{"compound": "amorphous In-Ga mixed oxide with a molar In-to-Ga ratio of 2:1", "system": "In atom (with a share of the trapped electrons; neighbours O at 2.10, 2.17, 2.27 and 2.37 Å; nearest metal In at 2.97 Å; 1.59 Å from the defect) at an O vacancy with one H 4.1 Å away (charge -1; as H on metal; the missing O was bonded to 1 In and 2 Ga; the metals nearest to the vacant site are In at 1.6 Å, In at 1.6 Å, In at 2.9 Å, In at 3.2 Å and Ga at 3.5 Å)", "method": "DFT-r2SCAN", "remark": "such values missed their lab check, which had only other elements; a learned potential made the glass; metals trap two of the electrons, and in HSE06 such forms are almost never as stable as charge +1", "¹¹⁵In quadrupolar coupling constant C_Q [MHz]": 172, "ηQ": 0.28}
{"compound": "amorphous 1:3:2 indium-gallium-zinc oxide", "system": "In atom (bonded to 5 O at 2.08 to 2.22 Å), defect-free quenched configuration #6", "method": "LAK on r²SCAN geometries", "remark": "such values missed their lab check, which had only other elements; a learned potential made the glass", "¹¹⁵In quadrupolar coupling constant C_Q [MHz]": -191}
{"compound": "In2O3 in the amorphous phase", "system": "In atom (bonded to 5 O and 1 H; to 5 O without the defect; 1.98 Å from the defect) at an O vacancy holding one H (charge +1; as H on metal; the missing O was bonded to 4 In; nearest metals In at 2.3 Å, In at 2.4 Å, In at 2.5 Å, In at 2.6 Å and In at 3.5 Å)", "method": "HSE06 on r²SCAN geometries", "remark": "such values missed their lab check, which had only other elements; a learned potential made the glass", "¹¹⁵In quadrupolar coupling constant C_Q [MHz]": -281}
{"compound": "amorphous 1:4:1 indium-gallium-zinc oxide", "system": "In atom (bonded to 5 O and 1 H; to 6 O without the defect; 2.21 Å from the defect) at an O vacancy holding one H (charge +1; as H on metal; the missing O was bonded to 1 In, 1 Ga and 2 Zn; nearest metals Zn at 1.9 Å, Zn at 1.9 Å, In at 2.2 Å, Ga at 2.5 Å and Ga at 3.6 Å)", "method": "LAK on r²SCAN geometries", "remark": "such values missed their lab check, which had only other elements; a learned potential made the glass", "¹¹⁵In quadrupolar coupling constant C_Q [MHz]": 256}
{"compound": "amorphous In-Ga-Zn oxide (In:Ga:Zn = 3:2:1)", "system": "In atom (bonded to 5 O; 3.71 Å from the defect) at an O vacancy (charge +2; the missing O was bonded to 1 In, 1 Ga and 1 Zn; nearest metals Ga at 2.2 Å, In at 2.5 Å, Zn at 2.6 Å, In at 3.1 Å and Ga at 3.5 Å)", "method": "DFT-r2SCAN", "remark": "such values missed their lab check, which had only other elements; a learned potential made the glass", "¹¹⁵In quadrupolar coupling constant C_Q [MHz]": -233, "ηQ": 0.58}
{"compound": "amorphous 3:1:1 indium-gallium-zinc oxide", "system": "In atom (bonded to 5 O; 3.72 Å from the defect) at interstitial H (charge -1; as H on metal; nearest metals In at 1.8 Å, In at 2.0 Å, Ga at 3.2 Å, Zn at 3.3 Å and Ga at 3.5 Å)", "method": "DFT-r2SCAN", "remark": "such values missed their lab check, which had only other elements; a learned potential made the glass; usually not the lowest form at this charge", "¹¹⁵In quadrupolar coupling constant C_Q [MHz]": -233, "ηQ": 0.10}
{"compound": "amorphous 5:1:3 indium-gallium-zinc oxide", "system": "In atom (bonded to 5 O; 3.57 Å from the defect) at an O vacancy holding one H (charge +1; as H on metal; the missing O was bonded to 4 In; nearest metals In at 2.0 Å, In at 2.0 Å, In at 2.3 Å, In at 3.6 Å and In at 3.6 Å)", "method": "LAK on r²SCAN geometries", "remark": "such values missed their lab check, which had only other elements; a learned potential made the glass", "¹¹⁵In quadrupolar coupling constant C_Q [MHz]": -331}
{"compound": "amorphous In-Zn oxide (In:Zn = 1:2)", "system": "In atom (bonded to 5 O at 2.09 to 2.22 Å) (the higher in coupling of 2 such), defect-free, quenched sample 7", "method": "LAK on r²SCAN geometries", "remark": "such values missed their lab check, which had only other elements; a learned potential made the glass", "¹¹⁵In quadrupolar coupling constant C_Q [MHz]": 198}